Computed values

According to HSE06, a fluorine interstitial defect adjacent to nitrogen incorporated on the oxygen sublattice in bixbyite indium sesquioxide (charge -1, spin 1/2, about C1 symmetry, nucleus: In with 5 O at 2.11 to 2.24 Å and 1 N at 2.19 Å, 2.19 Å from the atom with the most spin) (remark: a lower, rearranged state exists; the isotropic part lacks core polarization) has an A(¹¹⁵In) principal value (smallest in magnitude) of -151 MHz, a ¹¹⁵In A-tensor principal component (middle in magnitude) of -154 MHz and an A(¹¹⁵In) principal value (largest in magnitude) of -160 MHz.
At the HSE06 level, nitrogen incorporated on the oxygen sublattice adjacent to aluminum incorporated on the gallium sublattice in indium gallium zinc oxide (InGaZnO4) in P2/m (Ga and Zn ordered in rows, charge +2, spin 1/2, on the O site with 2 Ga and 2 Zn at a mean 1.99 Å, about Cs symmetry, nucleus: In with 6 O at 2.13 to 2.23 Å, 3.02 Å from the atom with the most spin) (remark: the isotropic part lacks core polarization) shows an A(¹¹⁵In) principal value (smallest in magnitude) of -24.8 MHz, a ¹¹⁵In A-tensor principal component (middle in magnitude) of -25.4 MHz and an A(¹¹⁵In) principal value (largest in magnitude) of -27.3 MHz.